DFT results

Q: What does rev-vdW-DF2 give for the band of the skeletal bend at C bonded to three C and Ru (mixed with the C-C stretch of CH3 bonded to C; the highest in wavenumber of 4 such; one mode per cell) at the reacting site after the step O-H* + Ru(EtCp)(dmpd) → O-Ru(dmpd)* + EtCpH (dmpd = 2,4-dimethylpentadienyl) on hydroxylated (101) face of α-cristobalite SiO2 with 4.9 OH nm⁻² present as single silanols (1.6 nm² cell) (remark: such values missed their lab check in r2SCAN+rVV10; the product may have lower forms)?
A: The harmonic frequency is 849 cm⁻¹.